At the r²SCAN level, orthorhombic Cs1 Cu1 F6 Sr1 [Imma] shows a density of states effective mass for electrons of 11 m_e, a conduction band effective density of states Nc at 300 K of 9.7e+20 per cm³, a splitting between the lowest CB and the next like-spin CB of 0.61 eV, a hole effective mass of 17 m_e, a density of states effective mass of holes of 10 m_e and a valence band effective density of states Nv at 300 K of 8.4e+20 per cm³. At the r²SCAN level, tetragonal Ca1 Mg1 Mo2 O8 [I-4m2] shows a density of states effective mass for electrons of 1.4 m_e, a conduction band effective density of states Nc at 300 K of 4.3e+19 per cm³, a gap to the next-higher conduction band of 0.24 eV, a hole effective mass of 4.4 m_e, a density of states effective mass of holes of 10 m_e and a valence band effective density of states Nv at 300 K of 8.2e+20 per cm³.